When trivalent Si center back-bonded to two Si atoms and one O atom near the Si(001)/HfSiO4 interface (0.7 Å into the Si from interface 1, the upper (001) face of Si against HfSiO4, total charge 0, reaction: Si• + HCl → Si-Cl + H) is calculated with r²SCAN+rVV10 (remark: one path at one site in one model; not checked against measurements), the asymptotic reaction energy (separated reactants to separated products) is 0.36 eV.
We ran r²SCAN+rVV10 on a near-interface Si dangling bond with three O neighbours in SiO2 on the polar 4H-SiC surfaces (4.6 Å into the amorphous SiO2 from interface 1, the Si face, (0001), of 4H-SiC against SiO2, total charge 0, reaction: Si• + HF → Si-F + H) (remark: one path at one site in one model; an end point may not be fully relaxed; not checked against measurements) and found that its asymptotic reaction energy (separated reactants to separated products) is -1.11 eV.
When an N dangling bond (backed by two Si) near the interface of Si3N4 on the polar faces of GaN (5.5 Å into the amorphous Si3N4 from interface 1, the Ga face, (0001), of GaN against Si3N4, total charge 0, reaction: N• + H2 → N-H + H) is calculated with RPBE (remark: one path at one site in one model; not checked against measurements), the asymptotic reaction energy (separated reactants to separated products) is 0.25 eV.
When a Ge dangling bond back-bonded to three Ge atoms near the GeO2/Ge(001) interface (model 2) (2.3 Å into the Ge from interface 1, total charge 0, reaction: Ge• + H2 → Ge-H + H) is calculated with RPBE (remark: one path at one site in one model; not checked against measurements), the asymptotic reaction energy (separated reactants to separated products) is 1.69 eV.